{"formula": "CH2C(OH)CHCO* → CH2C(O)CHCO* + H* on Rh(111)", "xc": "harmonic transition-state theory on r²SCAN+rVV10//rev-vdW-DF2", "remark": "the same calculation in rev-vdW-DF2 missed its lab check on barriers; the slab's lower magnetic state isn't used", "log10 of the forward rate constant in s⁻¹ (200 °C)": 7.9, "log10 of the forward rate constant in s⁻¹ (300 °C)": 8.7, "log10 of the forward rate constant in s⁻¹ (400 °C)": 9.3, "log10 of the backward rate constant in s⁻¹ (300 °C, per site at unit coverages)": 5.2, "log10 of the reaction probability per collision from the gas (300 °C)": 0.0}
{"formula": "the reaction N2H4* → NH2NH* + H* on Mo(110) precovered with 10.7 F per nm²", "case": "1.12 nm² cell", "xc": "harmonic transition-state theory on r²SCAN+rVV10//rev-vdW-DF2", "remark": "the same calculation in rev-vdW-DF2 missed its lab check on clean surfaces' barriers; the layer has a lower arrangement that the search missed; the layer rearranges into a higher form than its reference, and a lower one may exist", "log10 of the forward rate constant in s⁻¹ (200 °C)": 5.4, "log10 of the forward rate constant in s⁻¹ (300 °C)": 6.8, "log10 of the forward rate constant in s⁻¹ (400 °C)": 7.7, "log10 of the backward rate constant in s⁻¹ (300 °C, per site at unit coverages)": -1.7}
{"formula": "an isolated pair of neutral Ga and Sn atoms", "case": "lowest electronic state found, relative to the separate atoms", "xc": "scalar-relativistic ωB97M-V", "remark": "not checked against measurements", "interaction energy (0.3 Å apart) [eV]": 9485.5, "interaction energy (0.35 Å apart) [eV]": 6365.6, "interaction energy (0.4 Å apart) [eV]": 4481.1, "interaction energy (0.45 Å apart) [eV]": 3191.3, "interaction energy (0.5 Å apart) [eV]": 2270.1, "interaction energy (0.6 Å apart) [eV]": 1234.6}
{"formula": "low-density a-InGaZnO4 (5.53 g/cm³) with interstitial H", "case": "realization no. 5 of the 168-atom cell", "xc": "DD-PBE0", "remark": "a learned potential made the glass; not checked against measurements", "transition level below conduction band (+1/-1, between each charge's most stable site, counting only the hydride at -1) [eV]": -0.22, "transition level below conduction band (+1/-1, between each charge's most stable site) [eV]": 0.03}
{"formula": "In dangling-bond defect (two In–P back bonds, one In–O) in the interfacial region of Al2O3 on In-terminated InP(001)", "case": "0.4 Å into the InP from interface 2, the lower cation-terminated (001) face of InP against Al2O3, total charge 0, reaction: In• + H2O → In-OH + H", "xc": "r²SCAN+rVV10 + transition-state theory with a kT/h prefactor", "remark": "one path at one site in one model; the released atom ends up bonded, not free; the products have a lower arrangement; not checked against measurements", "log10 of the zero-point-corrected reverse rate per second (at 125 °C)": 9.5, "log10 of the zero-point-corrected reverse rate per second (at 400 °C)": 11.1}
{"formula": "atomic Al adsorbed on Al/Ni-terminated NiAl(110)", "xc": "optB88-vdW//rev-vdW-DF2", "remark": "the same calculation in rev-vdW-DF2 missed its lab check", "formation energy (against Al(s)) [eV]": 0.12}
{"formula": "Co(0001) (clean surface)", "case": "H2 adsorbed on a full inhibitor layer of bis(dimethylamino)dimethylsilane (bound by SiMe2(NMe2)2 → SiC6H17N2* + ½ H2; 0.7 per nm²), simulation cell cross-section 1.47 nm²", "xc": "r²SCAN+rVV10", "remark": "includes a rearrangement of the surface", "shortest distance from the molecule's H to the surface's Co [Å]": 1.62, "elongation of the molecule's most stretched H-H bond on adsorption [%]": 18, "net Bader charge of the adsorbed molecule [e]": -0.10}
{"formula": "gas-phase dissociative ionization e⁻ + Mo(NtBu)2Br → Mo(NtBu)Br⁺ + NtBu + 2 e⁻", "xc": "ωB97M-V//ωB97X-D3(BJ)", "remark": "not checked against measurements", "thermochemical threshold energy at 0 K [eV]": 11.57}